Calculations on Al13La4 in #12 with r2SCAN meta-GGA yield a K0 of 66 GPa.
With r2SCAN meta-GGA, we obtain for Sc3Cu8Ga in R3m a K0 of 121 GPa.
Calculations on BaRh4P2 in P42/mnm with r2SCAN meta-GGA yield a K0 of 155 GPa.
With r²SCAN+U, we obtain for CoO8S2Sn in #2 a K0 of 60 GPa.